DFT results

compound	symmetry	functional	remark	result
C16H11AgN4O3	P-1	r2SCAN+rVV10	-	n(Ag 4d) per atom summed over filled states 9.8; occupied Ag 4d band center relative to the valence band maximum -2.12 eV; n(C 2p) per atom summed over filled states 2.6; occupied C 2p band center relative to the valence band maximum -5.43 eV; n(O 2p) per atom summed over filled states 4.5; occupied O 2p band center relative to the valence band maximum -3.55 eV
(H3O)(H2)Cl·2H2O	Cc	r2SCAN+rVV10	-	mean atomic volume 9.8 Å^3/atom
Ba6SbS2Cl3	C2/m	r2SCAN+rVV10	-	absorption cross section per unit volume of a small sphere in water from 400 to 700 nm 8.4 μm²/μm³; absorption cross section per unit volume of a small sphere in water from 700 to 1350 nm 26 μm²/μm³
Bi6CdS8I4	P-1	r2SCAN+rVV10	-	EFG Vzz (Cd) -3.40 ×10²¹ V/m²; Cd quadrupolar asymmetry parameter ηQ 0.10
TaPd2Pt8	C2/m	r2SCAN meta-GGA	-	Fermi-level density of states 1.02 per eV per atom
TmMgIn	P-62m	r2SCAN meta-GGA	metallic, and in good metals electrons carry most of the heat	electronic heat conductivity λe at room temperature by the Wiedemann–Franz–Lorenz law 27 W/m·K; B/G ratio 1.32; longitudinal wave velocity 4.19 km s⁻¹; transverse sound velocity 2.57 km s⁻¹; mean sound speed 2.84 km s⁻¹; TD 291 K; lower limit of lattice thermal conductivity 0.62 W/m·K
Rb2NiPd3F12	C2	HSE06 hybrid DFT	-	computed band gap 2.51 eV
Ca2Co2Ir3B4	Fmmm	r2SCAN meta-GGA	-	n(Co 3d) per atom summed over filled states 7.9; barycentre of the filled part of the Co 3d band referenced to the Fermi energy -2.10 eV; n(Ir 5d) per atom summed over filled states 8.0; barycentre of the filled part of the Ir 5d band referenced to the Fermi energy -3.22 eV; n(B 2p) per atom summed over filled states 2.7; barycentre of the filled part of the B 2p band referenced to the Fermi energy -3.90 eV
RbCaUCl6	P-31c	r2SCAN+U	-	net spin moment 0.33 μB/atom
Ho2Mo3Si4	P21/c	r2SCAN meta-GGA	-	ε″ (interband, 0.5 eV) 69; ε″ (interband, 0.75 eV) 36; ε″ (interband, 1 eV) 31; ε″ (interband, 1.25 eV) 28; ε″ (interband, 1.5 eV) 22; ε″ (interband, 2 eV) 19
Cu2ZnAlS4	I-42m	r2SCAN meta-GGA	-	computed band gap 0.00 eV
Rb2WCl4F2	C2/m	r2SCAN+U+rVV10	-	n(Rb 4p) per atom summed over filled states 6.0; occupied Rb 4p band center relative to the valence band maximum -9.87 eV; n(W 5d) per atom summed over filled states 3.6; occupied W 5d band center relative to the valence band maximum -3.74 eV; n(Cl 3p) per atom summed over filled states 5.5; occupied Cl 3p band center relative to the valence band maximum -2.88 eV